DFT results

Formula & Symmetry & Case & Functional & Remark & Result & experiment \\
\hline
Zn5Ag4 & I4/mmm & Ni atom occupying a Zn lattice site (next to 4 Ag and 8 Zn), 1 in 15 & AM05 & - & density of states within about 0.4 eV of the Fermi energy 0.287 states/eV per atom & - \\
BaMnAl3 & Pm-3m & neutral Al vacancy, 40-atom cell & PBEsol+SOC & doubtful & M_tot per cell 2.557 Bohr magnetons; largest local magnetic moment (spin contribution) 1.711 Bohr magnetons & - \\
Zn3Zr2 & Fdd2 & - & r2SCAN & - & a 9.387 Å; b-axis length 13.73 Å; unit-cell edge length c 5.485 Å; mass density 7.114 g cm⁻³; mean nearest-neighbour distance 2.607 Å; shortest interatomic contact 2.480 Å & - \\
Cu2O & P43212 & - & r2SCAN & doubtful: the gap is so narrow that the bands may be crossed or inverted & theoretical bandgap energy 0.10 eV & Cu2O (Pn-3m): band gap 2.02 eV \\
Ga2O3 & P63/mmc & neutral F in an interstitial position, 40-atom cell & r2SCAN & - & M_tot per cell 1 Bohr magnetons; largest local magnetic moment (spin contribution) 0.576 Bohr magnetons & - \\
AlLaCa2N & P2/m & Zn atom occupying an Al lattice site, 1 in 6 & r2SCAN & - & a 4.935 Å; b-axis length 4.933 Å; unit-cell edge length c 5.027 Å; avg. dopant–NN distance (12 neighbors) 3.548 Å; ΔV/V (per-atom volumes) -0.148 % & - \\
Sn4Rh & C2/m & neutral missing Sn atom, 30-atom cell, Rh-rich & HSE06 & doubtful: it includes the strain energy of another functional's geometry & energy of formation 0.99 eV & - \\
Zn3SrSb3 & R-3 & - & HSE06 & doubtful & density of states within about 0.4 eV of the Fermi energy 0.329 states/eV per atom & - \\
ZnPS3 & - & Ag atom occupying a Zn lattice site in a sheet, 1 in 6 & PBEsol & - & theoretical width of the largest electronic gap close to E_F 2.218 eV; theoretical ε(lowest unoccupied) − ε(highest occupied) 0.000 eV & - \\
RbO8 & P-1 & - & rVV10 & - & density of states within about 0.4 eV of the Fermi energy 0.332 states/eV per atom & - \\
V2TaN & C2/m & (001)-oriented surface, 11.3 Å film & r2SCAN & doubtful & vacuum work function 3.69 eV & - \\
Bi2La6AsTe3 & P-1 & neutral missing La atom (next to 1 As, 2 Bi and 3 Te), 36-atom cell, from the pure elements & PBEsol & - & energy of formation 2.97 eV & - \\
Al5AgNi4 & P4/mmm & neutral missing Ag atom, 40-atom cell & HSE12s & - & density of states within about 0.4 eV of the Fermi energy 0.256 states/eV per atom & - \\
Zn5S2SeTe2 & R3m & neutral Zn vacancy (next to 3 S and 1 Se), 40-atom cell, from the pure elements & PET-OMAD-S (machine-learned potential) & - & energy of formation 2.73 eV & - \\
V2ZnO4 & P3m1 & neutral missing O atom (site 5 of 12), 42-atom cell & PBEsol & - & density of states within about 0.4 eV of the Fermi energy 0.482 states/eV per atom; spin polarisation in the vicinity of the Fermi level 38.54 %; M_tot per cell 14.28 Bohr magnetons; largest local magnetic moment (spin contribution) 1.577 Bohr magnetons & - \\
AlCu4Y2Ge3 & P-4m2 & In atom occupying an Al lattice site, 1 in 4 & PBEsol & - & energy of substitution 0.71 eV & - \\
Sn3S4Se2 & R3 & free-standing 2D crystal, 1 layer & rVV10 & - & average electron effective mass 0.37 mₑ & - \\
Sc4TeSe3 & Pm-3m & - & rMS-RPBEl & - & cell volume per atom 22.2 Å³/atom & - \\
Ba2Ca2SbBiS & I4mm & N atom occupying a S lattice site, 1 in 5 & optB88-vdW & doubtful: it includes the strain energy of another functional's geometry & energy of substitution 1.80 eV & - \\
AlFeRu2 & R-3m & Cu atom occupying a Fe lattice site, 1 in 8 & r2SCAN & - & density of states within about 0.4 eV of the Fermi energy 0.623 states/eV per atom; spin polarisation in the vicinity of the Fermi level 8.90 %; M_tot per cell 3.621 Bohr magnetons; largest local magnetic moment (spin contribution) 3.071 Bohr magnetons & - \\
Co2Ta & Fd-3m & Sc atom occupying a Ta lattice site, 1 in 8 & PBEsol & - & density of states within about 0.4 eV of the Fermi energy 1.359 states/eV per atom; spin polarisation in the vicinity of the Fermi level -13.44 %; largest local magnetic moment (spin contribution) 0.394 Bohr magnetons & - \\
Al5Ag4Ca2 & Fmmm & Zn atom occupying an Al lattice site (site 3 of 3), 1 in 15 & PBEsol & - & density of states within about 0.4 eV of the Fermi energy 0.316 states/eV per atom & - \\
TiHf2Pb3O9 & P3m1 & vanadium atom occupying a Hf lattice site (site 1 of 2), 1 in 4 & LDA+U & - & M_tot per cell 1 Bohr magnetons; largest local magnetic moment (spin contribution) 1.002 Bohr magnetons & - \\
CuRu2Sc3 & P4/mmm & - & r2SCAN & - & cell volume per atom 16.5 Å³/atom & - \\